Computed values

[r²SCAN] an O vacancy with added F near the interface of amorphous Hf0.5Zr0.5O2 on amorphous SiO2, 0.3 Å into the amorphous Hf0.5Zr0.5O2 from interface 1 (remark: one site in one model; a metastable level in HSE06; includes a wider rearrangement of the stack; its depth differs with its charge; the same calculation in HSE06 missed its lab check): E(0/-1) − E_V, with E_V of amorphous Hf0.5Zr0.5O2 = 2.54 eV